## six-coordinate site of α-AlF$_3$(01$\bar{1}$2), ligand transfer F* + BCl3 → Cl* + BFCl2, which hands Cl to a top Al atom (originally bonded to 6 F), surface area of 1.92 nm² per cell
HSE06-D3(BJ)//r²SCAN+rVV10 results
remark: not checked against measurements
energy of the deepest well located, relative to the separated reactants: -1.35 eV
ΔE$_r$ from the lowest-energy bound state found to the separated products: 1.06 eV

## amorphous-phase HfF$_4$, ligand transfer F* + Al(C2H5)3 → C2H5* + AlF(C2H5)2, which hands C2H5 to a top Hf atom (originally bonded to 6 F), surface area of 1.39 nm² per cell
HSE06-D3(BJ)//r²SCAN+rVV10 results
remark: not checked against measurements; one site of one small amorphous model
energy of the deepest well located, relative to the separated reactants: -1.86 eV
ΔE$_r$ from the lowest-energy bound state found to the separated products: 2.00 eV

## amorphous-phase GaF$_3$, ligand transfer F* + Sn(acac)2 → acac* + SnF(acac), which hands acac to a top Ga atom (originally bonded to 5 F), surface area of 1.39 nm² per cell
HSE06-D3(BJ)//r²SCAN+rVV10 results
remark: not checked against measurements; one site of one small amorphous model
energy of the deepest well located, relative to the separated reactants: -2.96 eV
ΔE$_r$ from the lowest-energy bound state found to the separated products: 1.79 eV